{"formula": "tetragonal zirconia", "case": "substitutional Ta impurity at the Zr site, 25% Ta", "xc": "HSE06", "calculated largest gap near E_F [eV]": 3.979, "calculated energy of the lowest unoccupied state relative to the highest occupied state [eV]": 0.842, "total spin magnetic moment of the cell [μB]": 0.983, "maximum local spin moment [μB]": 0.730, "expt.": "undoped ZrO2 (tetragonal, P42/nmc): band gap 5.8 eV"}
{"formula": "KAgSb₂S₄", "sg": "C2", "case": "(100) surface, 17.1 Å film", "xc": "PET-OMAD-S (machine-learned potential)", "γ_surf [J/m2]": 0.07}
{"formula": "In₄PAs₃", "sg": "R3m", "case": "neutral As vacancy (site 3 of 3), 32-atom cell", "xc": "PBEsol", "mean radial shift ⟨Δr⟩ of the defect's first neighbours (negative if inward) [Å]": -0.199, "greatest distance moved by any host atom [Å]": 0.601}
{"formula": "Li₂IrGa", "sg": "F-43m", "case": "(110) surface, 4.2 Å film", "xc": "PBE", "N(E) within ~0.2 eV of E_F [states/eV per atom]": 0.401}
{"formula": "FePtPd₂Ni₂", "sg": "C2", "case": "(100) surface, 8.7 Å film", "xc": "r2SCAN", "N(E) within ~0.2 eV of E_F [states/eV per atom]": 0.832, "spin polarization around the Fermi energy [%]": -66.80, "maximum local spin moment [μB]": 3.377}
{"formula": "BaSrZn2Ge2", "sg": "P-6m2", "case": "neutral Ge interstitial, 24-atom cell, from the pure elements", "xc": "PBE", "ΔE_f [eV]": 1.19}
{"formula": "GeSiO₄", "sg": "I-4", "case": "neutral O vacancy, 30-atom cell, from the pure elements", "xc": "MACE-MPA-0 (machine-learned potential)", "ΔE_f [eV]": 4.39}
{"formula": "gray antimony (Sb)", "case": "(0001) surface, 18.4 Å film", "xc": "PBEsol", "γ_surf [J/m2]": 0.28}